First-principles data

bare Co(0001), Ga atom (in C4H10Ga; bonded to 2 C, and to 3 Co of the surface) of reacted GaEt3 (split into C4H10Ga (on Co) and C2H5 (on Co)), coverage 1.19 per nm² by r2SCAN+rVV10 (remark: other products may be lower) → minimum Ga–C bond length 2.00 Å, largest bond length d(Ga–C) 2.01 Å, minimum Ga–Co bond distance to the substrate 2.44 Å, d_max(Ga–Co_surf) 2.68 Å, height h above the top non-H atom of the adsorbate-free slab 2.1 Å
clean (100) surface of MgO, Ga atom (bonded to 3 C, and to O of the surface) of intact adsorbed GaMe3, coverage 0.71 per nm² by r2SCAN+rVV10 → minimum Ga–C bond length 1.99 Å, largest bond length d(Ga–C) 2.01 Å, Ga–O bond length to the surface 2.04 Å, height h above the top non-H atom of the adsorbate-free slab 2.2 Å
p(2×1)-O/Mo(110) (0.5 ML, threefold hollow), Ga atom (bonded to 3 C, and to O of the surface) of intact adsorbed GaEt3, coverage 0.89 per nm² by r2SCAN+rVV10 (remark: at best metastable, as a reacted form is lower) → minimum Ga–C bond length 1.99 Å, largest bond length d(Ga–C) 2.01 Å, Ga–O bond length to the surface 2.16 Å, height h above the top non-H atom of the adsorbate-free slab 2.2 Å
SiO2 (amorphous, dried, strained and exposed Si, free OH: 1.4/nm²), Ga atom (in C2H6Ga; bonded to 2 C, and to O of the surface) of reacted GaMe3 (split into C2H6Ga (on O) and CH3 (on Si)), coverage 0.69 per nm² by r2SCAN+rVV10 (remark: one small patch, and a learned potential made the glass; the surface is metastable, as it has a lower form; other products may be lower) → minimum Ga–C bond length 1.93 Å, largest bond length d(Ga–C) 1.94 Å, Ga–O bond length to the surface 1.81 Å, height h above the top non-H atom of the adsorbate-free slab 0.6 Å
AlN(0001), with NH2 on three in four of the top Al atoms and NH3 on the rest, Ga atom (bonded to 3 C, and to N of the surface) of intact adsorbed GaMe3, coverage 1.00 per nm² by r2SCAN+rVV10 (remark: the slab has an unscreened polarization field) → minimum Ga–C bond length 1.98 Å, largest bond length d(Ga–C) 1.99 Å, Ga–N bond length to the surface 2.31 Å, height h above the top non-H atom of the adsorbate-free slab 2.4 Å
hydroxylated β-Ga2O3(010) (5.8 terminal OH/nm², 5.8 bridging OH/nm²), Ga atom (in C2H6Ga; bonded to 2 C, and to 2 O of the surface) of the adsorbed product of the step O-H* + GaMe3 → O-GaMe2* + CH4, coverage 0.73 per nm² by r2SCAN+rVV10 (remark: the product may have lower forms) → minimum Ga–C bond length 1.96 Å, largest bond length d(Ga–C) 1.97 Å, minimum Ga–O bond distance to the substrate 1.93 Å, d_max(Ga–O_surf) 2.00 Å, height h above the top non-H atom of the adsorbate-free slab 0.1 Å